the surface reaction Rh(CH2CHCH2)* + O* = Rh* + CH2CHCH2O* on the (111) facet of Rh was studied in r²SCAN+rVV10//rev-vdW-DF2 (remark: this method puts whole depositions too far uphill; the slab's lower magnetic state isn't used), where its reaction energy relative to isolated adsorbed species, without coadsorbate interactions equals 0.87 eV. the elementary step CCHC* + * → CHC* + C* on Ru(0001) was studied in optB88-vdW//rev-vdW-DF2 (remark: not checked against measurements), where its reaction energy relative to isolated adsorbed species, without coadsorbate interactions equals -0.30 eV. CNH(ads) → CN(ads) + H(ads) on the Cu(111) surface was studied in RPBE//rev-vdW-DF2 (remark: not checked against measurements), where its reaction energy relative to isolated adsorbed species, without coadsorbate interactions equals -0.16 eV. Within ωB97M-V//r²SCAN+rVV10, the reaction OH* + Hacac → acac* + H2O (Hacac = acetylacetone (enol)) on OH-terminated amorphous Al2O3 (7.2 OH nm⁻²) (1.11 nm² surface unit cell) (remark: not checked against measurements; one patch of a glass that a learned potential made; other bonds change too; the slab has a lower form) is found to have a ΔE_rxn (separated reactants → adsorbed products) of -1.24 eV, a ΔE_rxn (separated reactants → separated products) of -0.36 eV and a byproduct desorption energy, E_des of 0.88 eV. the dissociation step CH3N(CH2)NH2(ad) → CH3NCH2(ad) + NH2(ad) on β-Mo2N(001) with mixed Mo/N termination was studied in rev-vdW-DF2 (remark: not checked against measurements), where its reaction energy relative to isolated adsorbed species, without coadsorbate interactions equals -1.97 eV. Within rev-vdW-DF2//r²SCAN+rVV10, the reaction O-H* + B2H6 → O-BH2* + BH3* + H2 (with further changes of bonds) on methylated amorphous SiO2 (a model of SiOCH), with 2.8 Si-CH3 and 1.4 OH per nm² (1.45 nm² cell) (remark: not checked against measurements; one patch of a glass that a learned potential made; other bonds change too; the slab may have a lower form) is found to have a ΔE_rxn (separated reactants → adsorbed products) of 0.01 eV, a ΔE_rxn (separated reactants → separated products) of 0.29 eV and a byproduct desorption energy, E_des of 0.28 eV. Within RPBE//r²SCAN+rVV10, the reaction Mo(C6H6)2 → C12H11Mo* + H* (by C-H scission) on clean (0001) surface of cobalt (0.84 nm² surface unit cell) (remark: not checked against measurements; a structure isn't fully relaxed) is found to have a reaction energy with the products still adsorbed and the surface annealed, referenced to the separated reactants of 1.13 eV. the reaction MoHCp(CO)3* + O* → MoHCp(CO)2* + CO2* on Mo(110) was studied in optB88-vdW//rev-vdW-DF2 (remark: this method puts whole depositions too far uphill), where its reaction energy relative to isolated adsorbed species, without coadsorbate interactions equals 0.91 eV. Within r²SCAN+rVV10, the reaction SiCl2(g) → SiCl2* (addition to dangling bonds; the Si atom bridges the two sites) at an atom of a step's edge and a top atom bonded to it (bare Si and bare C) on otherwise H-terminated 4H-SiC(000-1) with bilayer steps (surface cell area 2.62 nm²) (remark: not checked against measurements) is found to have an overall reaction energy, from the separated reactants to the product of -2.56 eV. the reaction Al(Me-amd)(C2H5)* → Al(C2H5)* + Me-amd* on Al-terminated θ-CuAl2(001) (Me-amd: N,N'-dimethylacetamidinate) was studied in RPBE//rev-vdW-DF2 (remark: this method puts whole depositions too far uphill), where its reaction energy relative to isolated adsorbed species, without coadsorbate interactions equals -0.19 eV. The reaction Ta(NMe2)5 → Ta(NMe2)4* + NMe2* (Ta(NMe2)5 = pentakis(dimethylamido)tantalum) at a full inhibitor layer of aniline (bound by aniline → C6H6N* + ½ H2; 2.0 per nm²), less one molecule per cell, on bare W(110) (1.48 nm² cell) was studied in r²SCAN+rVV10 (remark: not checked against measurements; a product has no bond to the surface, and might desorb), where its ΔE_rxn (separated reactants → adsorbed products) equals -1.27 eV. The reaction La-O + H2O → La-OH + H-O of one molecule with one La-O bond in amorphous LaAlO3 (mean over 3 typical bonds) was studied in r²SCAN on r²SCAN+rVV10 geometries (remark: the same calculation in r2SCAN+rVV10 missed its lab check on reaction energies; a learned potential made the glass; the search is unsure in glasses with a metal; many such bonds gave no path; at some sites the attacked bond doesn't fully break; at some sites it includes a lasting rearrangement of the glass), where its energy of the product minus that of the free molecule plus the empty glass equals -0.12 eV.